germanium vacancy close to the Ge(001)/GeO$_{2}$ interface, d = 5.1 Å into Ge from interface 1, 4 bonded Ge neighbours | HSE06 hybrid DFT (remark: one site in one model) | net spin moment (charge state -2): 0.00 μB | shortest distance across the vacancy, Ge-Ge (charge state -2): 3.06 Å
interstitial F near the Si$_{4}$O$_{5}$N$_{2}$/Si(001) interface, on the a-Si$_{4}$O$_{5}$N$_{2}$ side, 0.6 Å from interface 2, bonds to Si: 1 at charge +1, 1 at charge -1 | HSE06 hybrid DFT (remark: one site in one model) | net spin moment (charge state +1): 0.00 μB | length of the F atom's shortest bond, to Si (charge state +1): 1.576 Å | intrinsic atomic orbital (IAO) charge of the F atom (charge state +1): -0.52 e
molybdenum vacancy close to the a-HfO$_{2}$/ML-MoS$_{2}$ interface, 3.1 Å from interface 2 on the monolayer MoS$_{2}$ side, 6-fold S-coordinated site | HSE06+D3(BJ) (remark: one site in one model; a broken-symmetry spin state) | net spin moment (charge state +3): 1 μB | shortest distance across the vacancy, S-S (charge state +3): 2.05 Å | largest Hirshfeld spin of one atom, on S (charge state +3): 0.50 μB
O vacancy in the interface region of SiO$_{2}$ on relaxed Si$_{0.25}$Ge$_{0.75}$(001), a-SiO$_{2}$ side, 4.0 Å from interface 1, site with 2 Si nearest neighbors | HSE06 hybrid DFT (remark: one site in one model) | net spin moment (charge state +2): 0.00 μB | shortest distance across the vacancy, Si-Si (charge state +2): 4.88 Å
C dangling bond (backed by three C, a C on a Si site of the top layer) with added NH2 near the interface of SiO2 on the polar faces of 4H-SiC (model 4), 1.1 Å from the SiO$_{2}$/4H-SiC(0001) Si-face interface (interface 1), on the 4H-SiC side | HSE06 hybrid DFT (remark: one site in one model; the defect moves or rebonds away from this site; a broken-symmetry spin state; its depth differs with its charge) | net spin moment (charge state +2): 0.00 μB | largest Hirshfeld spin of one atom, on C (charge state +2): -0.21 μB
O interstitial near the amorphous HfO$_{2}$/amorphous InGa$_{3}$Zn$_{2}$O$_{8}$ interface, interface 1, depth 3.1 Å into a-HfO$_{2}$, CN(Hf) = 1 and CN(O) = 2 for charge +2, CN(Hf) = 4 for charge -2 | HSE06 hybrid DFT (remark: one site in one model; the defect moves or rebonds away from this site; its depth differs with its charge) | net spin moment (charge state -2): 0.00 μB | length of the O atom's shortest bond, to Hf (charge state -2): 2.091 Å | intrinsic atomic orbital (IAO) charge of the O atom (charge state -2): -0.72 e
an O vacancy with added H and Cl near the interface of SiO2 on Si0.75Ge0.25(001) strained to Si, 0.3 Å into the Si0.75Ge0.25 from interface 1 | HSE06 hybrid DFT (remark: one site in one model) | net spin moment (charge state 0): 0.00 μB
interstitial H near the SiO$_{2}$/GaN(1$\bar{1}$00) interface, within amorphous SiO$_{2}$, 1.9 Å off interface 2, attached to 1 O in charge state q = +1, to 1 Si in charge state q = -1 | HSE06 hybrid DFT (remark: one site in one model) | net spin moment (charge state +1): 0.00 μB | length of the H atom's shortest bond, to O (charge state +1): 0.987 Å | intrinsic atomic orbital (IAO) charge of the H atom (charge state +1): 0.42 e
near-interfacial V_O defect with one N atom added, a-Al$_{2}$O$_{3}$ on a-InGaZnO$_{4}$, within non-crystalline Al$_{2}$O$_{3}$, 0.6 Å from interface no. 1 | HSE06 hybrid DFT (remark: one site in one model; the passivant doesn't stay bonded at the defect; its depth differs with its charge) | net spin moment (charge state +4): 1 μB | length of the N atom's shortest bond, to O (charge state +4): 1.345 Å | intrinsic atomic orbital (IAO) charge of the N atom (charge state +4): 0.11 e | largest Hirshfeld spin of one atom, on N (charge state +4): 0.63 μB
Al-site Zr near the a-ZrO$_{2}$/a-Al$_{2}$O$_{3}$ interface, a-Al$_{2}$O$_{3}$ side, 1.0 Å from interface 1, site with 5 O nearest neighbors | HSE06 hybrid DFT (remark: one site in one model) | net spin moment (charge state +1): 0.00 μB | length of the Zr atom's shortest bond, to O (charge state +1): 1.944 Å | intrinsic atomic orbital (IAO) charge of the Zr atom (charge state +1): 1.66 e
O interstitial near the amorphous Al$_{2}$O$_{3}$/amorphous InGa$_{3}$Zn$_{2}$O$_{8}$ interface, d = 4.4 Å into a-InGa$_{3}$Zn$_{2}$O$_{8}$ (interface 1), coordination 1 In + 2 O for charge +2 and 1 Ga + 1 In + 1 Zn for charge -2 | HSE06 hybrid DFT (remark: one site in one model; its depth differs with its charge) | net spin moment (charge state +1): 1 μB | length of the O atom's shortest bond, to O (charge state +1): 1.299 Å | intrinsic atomic orbital (IAO) charge of the O atom (charge state +1): -0.20 e | largest Hirshfeld spin of one atom, on O (charge state +1): 0.53 μB
Si dangling bond backed by Si_2O, with added OH, in the interface region of HfSiO$_{4}$ on a Si(001) substrate, in the silicon layer, 0.6 Å away from interface 2 with HfSiO$_{4}$, bottom (001) face | HSE06 hybrid DFT (remark: one site in one model) | net spin moment (charge state 0): 0.00 μB
one N atom on free-standing graphene with a two-atom vacancy, at the point of landing | RPBE-D3(0) on r²SCAN+rVV10 geometries (remark: bonds of the sheet break open; the spin state depends on the k-mesh) | net spin moment: 0.00 μB
V_As close to the interface of Al$_{2}$O$_{3}$ and As-terminated In$_{0.5}$Ga$_{0.5}$As(001), In$_{0.5}$Ga$_{0.5}$As side of interface 1 (upper As-terminated (001) face, against Al$_{2}$O$_{3}$), 6.8 Å deep, coordinated by 2 Ga + 2 In | HSE06 hybrid DFT (remark: one site in one model) | net spin moment (charge state -2): 1 μB | shortest distance across the vacancy, Ga-In (charge state -2): 2.73 Å | largest Hirshfeld spin of one atom, on Ga (charge state -2): 0.19 μB
As substituting for In near the interface of HfO$_{2}$ with In-terminated InAs(001), 3.5 Å into the InAs from interface 2, the lower cation-terminated (001) face of InAs against HfO2, at a site bonded to 4 As | HSE06 hybrid DFT (remark: one site in one model) | net spin moment (charge state +1): 1 μB | length of the As atom's shortest bond, to As (charge state +1): 2.532 Å | intrinsic atomic orbital (IAO) charge of the As atom (charge state +1): 0.25 e | largest Hirshfeld spin of one atom, on As (charge state +1): 0.22 μB
missing As atom with added N near the Al$_{2}$O$_{3}$-on-Ga-terminated-GaAs(001) interface, GaAs side, 1.7 Å from interface 1, i.e. the upper (001) face of GaAs with cation termination meeting Al$_{2}$O$_{3}$ | HSE06 hybrid DFT (remark: one site in one model) | net spin moment (charge state 0): 0.00 μB | length of the N atom's shortest bond, to Ga (charge state 0): 1.926 Å | intrinsic atomic orbital (IAO) charge of the N atom (charge state 0): -0.86 e
an O vacancy with added NH near the interface of amorphous La2O3 on amorphous SiO2, 1.8 Å into the amorphous La2O3 from interface 1 | HSE06 hybrid DFT (remark: one site in one model; the passivant doesn't stay bonded at the defect; its depth differs with its charge) | net spin moment (charge state -2): 0.00 μB
V_O complex with 2 N replacing 2 neighboring O, near the a-HfO$_{2}$/a-SiO$_{2}$ interface, within non-crystalline HfO$_{2}$, 0.3 Å from interface no. 1 | HSE06 hybrid DFT (remark: one site in one model; involves a charge at which two N have bonded as N2 or its anion; the defect moves or rebonds away from this site) | net spin moment (charge state +5): 1 μB | largest Hirshfeld spin of one atom, on N (charge state +5): 0.53 μB
(Ni_MoV_S) pair in suspended monolayer 2H-MoS$_{2}$ | HSE06 hybrid DFT (remark: such sites, shapes and spins missed their lab check) | net spin moment (charge +1): 1 μB | distance from the Ni atom to its nearest neighbour, S (charge +1): 2.21 Å | Bader charge of the Ni atom (charge +1): 0.50 e | net spin moment (charge 0): 0.0 μB | distance from the Ni atom to its nearest neighbour, S (charge 0): 2.20 Å | Bader charge of the Ni atom (charge 0): 0.52 e
one O atom on free-standing graphene with a trivacancy, where it lands | r²SCAN+rVV10 (remark: bonds of the sheet break open; an electronic state is unsure; the spin state depends on the k-mesh) | net spin moment: 2 μB
regular Si-Si bond with added H and F near the interface of SiO2 on Si(001) (model 3), z = 1.6 Å into Si, with z = 0 at interface 1 | HSE06 hybrid DFT (remark: one site in one model; the defect moves or rebonds away from this site; its depth differs with its charge) | net spin moment (charge state +1): 1 μB | largest Hirshfeld spin of one atom, on Si (charge state +1): 0.54 μB
interstitial H near the HfO$_{2}$/GaN(0001) interface, depth 3.9 Å in amorphous HfO$_{2}$ from interface 1 (Ga-polar (0001) GaN/a-HfO$_{2}$), q = +1: bonded to 1 O, q = -1: bonded to 3 Hf | HSE06 hybrid DFT (remark: one site in one model; its depth differs with its charge) | net spin moment (charge state -1): 0.00 μB | length of the H atom's shortest bond, to Hf (charge state -1): 2.034 Å | intrinsic atomic orbital (IAO) charge of the H atom (charge state -1): -0.27 e
interstitial Zn near the interface of amorphous SiO2 on amorphous InGaZnO4 (model 2), 3.9 Å into the amorphous SiO2 from interface 2, bonded to 3 O at charge +2, unbonded at charge 0 | HSE06 hybrid DFT (remark: one site in one model) | net spin moment (charge state +1): 1 μB | length of the Zn atom's shortest bond, to O (charge state +1): 1.993 Å | intrinsic atomic orbital (IAO) charge of the Zn atom (charge state +1): 0.92 e | largest Hirshfeld spin of one atom, on Zn (charge state +1): 0.68 μB
N vacancy with 2 F atoms added near the interface between Si$_{3}$N$_{4}$ and the polar faces of GaN, depth 1.4 Å in a-Si$_{3}$N$_{4}$ from interface 2 with the N face (000$\bar{1}$) of GaN | HSE06 hybrid DFT (remark: one site in one model) | net spin moment (charge state +2): 1 μB | largest Hirshfeld spin of one atom, on N (charge state +2): 0.74 μB